Simulation summary

When N_O accompanied by added F near the interface of an a-SiO$_{2}$ layer on a-InGaZnO$_{4}$ (model #2) (at a depth of 6.4 Å in amorphous InGaZnO$_{4}$ from interface 1) is calculated with DFT (r2SCAN) (remark: one site in one model; a nearby site is lower; a lower state of another sort isn't counted; includes a wider rearrangement of the stack; not checked against measurements), the binding energy (positive if bound) relative to a free F atom (charge +1 before and after) is 3.81 eV. When cyclo[C(CH$_{2}$CH$_{3}$)(O)CHCHCHCHCH]* + O* → cyclo[C(CH$_{2}$CH$_{3}$)(O)CCHCHCHCH]* + OH* on Mo(321) is calculated with r²SCAN+rVV10//rev-vdW-DF2 (remark: the same calculation in rev-vdW-DF2 missed its lab check), the activation barrier from the separately adsorbed reactants is 1.62 eV. We ran PBE0-D3(BJ)//ωB97X-D3(BJ) on the ionizing electron–Al(NCO)$_{3}$ collision producing Al(NCO)$_{2}$ + NCO⁺ + 2e in the gas phase (remark: not checked against measurements) and found that its thermochemical threshold energy at 0 K is 16.89 eV. When an isolated Co⁰–As⁰ atom pair (pair potential normalized to the Coulomb repulsion of the bare nuclei, lowest electronic state obtained) is calculated with scalar-relativistic r²SCAN (remark: not checked against measurements), the screening function (0.25 Å apart) is 0.180, the screening function (0.3 Å apart) is 0.141, the screening function (0.35 Å apart) is 0.112, the screening function (0.4 Å apart) is 0.0862, the screening function (0.45 Å apart) is 0.0676 and the screening function (0.5 Å apart) is 0.0542.